We ran DFT (LDA) on Ca4SeTe3 in R3m (remark: doubtful: it includes the strain energy of another functional's geometry) and found that its formation energy from the elements is -1.43 eV/atom.
We ran hybrid DFT (HSE06) on InAl4P4N in R3m, no. 160 and found that its computed Eg (direct) is 0.497 eV.